First-principles data

r2SCAN run on MnRuIr2 in P4/mmm finished: stiffness matrix element C11 = 408 GPa, stiffness matrix element C12 = 177 GPa, stiffness matrix element C13 = 194 GPa, stiffness matrix element C33 = 436 GPa, stiffness matrix element C44 = 207 GPa, stiffness matrix element C66 = 217 GPa
r²SCAN+rVV10 run on C5H7N2O3PZn in P21/c finished: bulk modulus B = 19 GPa